P substituting for C (site 2 of 3) in Ta3NbC3 [R3m] (1 in 12) was studied in PET-OMat-S (machine-learned potential), where its substitution energy equals 1.73 eV.

A neutral niobium vacancy (Vac_{Nb}) in tetragonal Nb2VCN2 [I4/mmm] (30-atom cell) was studied in optB88-vdW, where its density of states within about 0.4 eV of the Fermi level equals 0.441 states/eV per atom.

Within PBE, a sheet of CaNiPI [R3m] (1 layer) (remark: doubtful) is found to have a work function of 5.35 eV.

tetragonal CuO [P42/mmc] was studied in PBE+U, where its density of states within about 0.4 eV of the Fermi level equals 0.531 states/eV per atom.

Within PBEsol, the (10-10) surface of Zr2CAl MAX phase [P63/mmc] (8.5 Å film) is found to have a work function of 3.83 eV.

orthorhombic SrLaSn8 [Amm2] was studied in PBE (remark: doubtful: it includes the strain energy of another functional's geometry), where its formation energy equals -0.36 eV per atom.

Within HSE06@PBE, a two-dimensional crystal of monoclinic BiSbS3 [Cm] (1 layer) is found to have a calculated smallest direct gap of 2.013 eV.

A neutral sulfur vacancy (V_{S}) (site 3 of 3) in trigonal Hg6S3Se2Te [P3m1] (36-atom cell, from the pure elements) was studied in PBE, where its formation energy equals 1.09 eV.